crystal, symmetry, case, method, remark, electron affinity (EA) [eV]
Bi₅SbS₃Te₆, Cm, "isolated sheet, number of layers: 1", HISS+SOC, doubtful, 4.96
Ba₆PtS₅(010) surface, C2/m, 13.4-Å-thick slab, r2SCAN+rVV10, -, 1.92
PbO₂(100) surface, C2/m, 7.8-Å-thick slab, r²SCAN, -, 7.08
VTe₂H, R3m, "isolated sheet, number of layers: 1", r²SCAN, -, 4.00